Calculated properties

Compound & Symmetry & Case & Functional & Summed spin population Σρ(Cu) [electrons] & Summed spin population Σρ(O) [electrons] & Summed spin population Σρ(Zn) [electrons] \\
\hline
wurtzite OZn & P6$_3$mc, hexagonal & Cu$_\text{Zn}$ defect, spin-1 center in the +1 charge state, symmetry close to C1 & HSE06 hybrid DFT & 1.01 & 0.96 & 0.04 \\